First-principles data

According to r2SCAN meta-GGA, LaAu₄Al₈Ge (I4/mmm, No. 139) has an absorption cross section per unit volume of a small sphere in water from 400 to 700 nm of 14 μm²/μm³ and an absorption cross section per unit volume of a small sphere in water from 700 to 1350 nm of 8.8 μm²/μm³.

According to r2SCAN meta-GGA, NaTl2AgF6 (R3) has a volume of 16.9 Å³ per atom.

According to r2SCAN meta-GGA, ZrVIr (Imma, No. 74) has a plasma frequency of 4.02 eV, an rms electron group velocity at EF of 4.05 ×10⁵ m/s, a product of resistivity and mean free path of 12.6 ×10⁻¹⁶ Ω m², an ωp,min of 3.59 eV, a largest intraband plasma frequency of 4.39 eV and a resistivity × MFP along the best axis of 10.2 ×10⁻¹⁶ Ω m².

According to r2SCAN meta-GGA, W₂Ru₅Ir (I4/mmm, No. 139) has a volume of 14.1 Å³ per atom.

According to r2SCAN meta-GGA, Sc4PtAgAu2 (R-3m) has a mean Bader charge on scandium atoms of 1.64 e, a mean Bader charge on platinum atoms of -2.09 e, a mean Bader charge on silver atoms of -1.01 e and a mean Bader charge on gold atoms of -1.72 e.

According to r²SCAN+U, PtCrSbO6 (P42nm) has an average electron effective mass of 1.20 mₑ.

At the r²SCAN+rVV10 shifted to the HSE06 gap level, Ra(OH)₂·H₂O (Pmc2₁, No. 26) shows a long-wavelength limit of the optical refractive index n∞ of 1.65, an electronic dielectric constant of 2.72, a 589 nm refractive index of 1.66, a long-wavelength birefringence of 0.033, a birefringence Δn at 589 nm of 0.036 and an Abbe's number of 63.

According to r2SCAN meta-GGA, Ir₆InB₅ (C2/m, No. 12) has a dNN(B–B) of 1.80 Å, an Ir–B nearest-neighbor distance of 2.07 Å and an In–B nearest-neighbor distance of 2.65 Å.

At the r2SCAN meta-GGA level, LiLa₄AlO₈ (Cmmm, No. 65) shows an average electron effective mass of 0.57 mₑ.

According to r2SCAN meta-GGA, Ti₃Ni₃Rh (P6₃/m, No. 176) has an Im ε_inter at ħω = 3 eV of 24 and an Im ε_inter at ħω = 5 eV of 10.

At the r²SCAN+rVV10 level, BaTa₂Se₆ (P-31m, No. 162) shows a mean Bader charge on barium atoms of 1.54 e, a mean Bader charge on tantalum atoms of 2.01 e and a mean Bader charge on selenium atoms of -0.93 e.

At the r2SCAN meta-GGA level, Nb₃Au₂ (I4/mmm, No. 139) shows a width of the photon-energy range with hyperbolic dispersion of 0.00 eV and a mean imaginary part of the interband dielectric function from 800 to 2500 nm of 44.

According to HSE06 hybrid DFT, NaSnMoF₆ (P-31c, No. 163) has a theoretical bandgap of 3.75 eV.

According to r2SCAN meta-GGA, La₃Ni₄P₄O₂ (I4/mmm, No. 139) has a volume of 16.3 Å³ per atom.

According to r²SCAN with spin–orbit coupling, Sr4Pd4O11 (Pm) has a spin splitting of the valence band of 9 meV, a VB spin-splitting coefficient α of 0.11 eV Å and a spin splitting ΔCB of 10 meV.

According to r²SCAN+rVV10, MgIn4Bi3 (P-1) has an occupation n_5s per In atom of 1.4, a barycentre of the filled part of the In 5s band referenced to the Fermi energy of -4.93 eV, an occupation n_5p per In atom of 1.8, an occupation n_6s per Bi atom of 1.8, a barycentre of the filled part of the Bi 6s band referenced to the Fermi energy of -10.74 eV and an occupation n_6p per Bi atom of 3.3.